Computed values

We ran MACE-MPA-0 (machine-learned potential) on molybdenum mononitride (P6_3/mmc, No. 194) (biaxially strained by +2% in the (0001) plane, cell otherwise fixed) (remark: without LO-TO splitting) and found that its top optical phonon is 586 cm⁻¹.